DFT (PBE) gives TaMo5N6 (Cm) a mean distance d_avg of the 6 nearest atoms from the Mo site of 2.197 Å. rVV10 gives MoIrSe4 (P2/m) a mean distance d_avg of the 6 nearest atoms from the Mo site of 2.604 Å. DFT (PBEsol) predicts that monoclinic Cr₂TiMoN₄ (P2/m) has a mean distance d_avg of the 6 nearest atoms from the Mo site of 2.137 Å.